We ran r2SCAN on Sn6SiO8 (F-43m) and found that its formation energy is -1.67 eV atom⁻¹. When Mn2As (P4/nmm) is calculated with AM05, the formation energy is -0.17 eV atom⁻¹.